Calculated properties

HSE03 predicts that In2Al3GaAs6 (C2) (remark: doubtful: it includes the strain energy of another functional's geometry) has an energy of mixing from InGa2As3 and InAl2As3 in the I-4m2 structure of 1.023 meV/atom.